Computed values

r²SCAN run on Y2AlGe (111) [P2_1/m] finished: surface energy = 1.1 J/m²
r²SCAN+rVV10 run on RaNbO3 (10-11) [P6_3/mmc] (remark: may be polar) finished: surface energy = 1.3 J/m²
r²SCAN run on MgIn2Ti(BO3)4 (110) [P-1] finished: surface energy = 1.0 J/m²
r²SCAN run on ZnAl2 [P-3m1], (10-12) surface finished: surface energy = 0.8 J/m²
r²SCAN run on BeSiAs2 (101) [P2_1] (remark: may be polar) finished: surface energy = 0.8 J/m²
r²SCAN run on thallium bismuth disulfide (0001) [P6_3/mmc] finished: surface energy = 0.2 J/m²
r²SCAN+rVV10 run on LiSn2Te3 (01-11) [P-3m1] finished: surface energy = 0.4 J/m²
r²SCAN run on Ca4La6IrPd39Al10 [Pmm2], (301) surface finished: surface energy = 1.5 J/m²
r²SCAN run on Zr2Sn (103) [Pnma] finished: surface energy = 1.5 J/m²
r²SCAN run on chalcopyrite zinc silicon diphosphide (102) [I-42d] finished: surface energy = 1.0 J/m²
r²SCAN+rVV10 run on K2PbSnBr2Cl4 [P21/c], (110) surface finished: surface energy = 0.2 J/m²
r²SCAN run on ZnGaF5 (001) [C2/c] finished: surface energy = 0.4 J/m²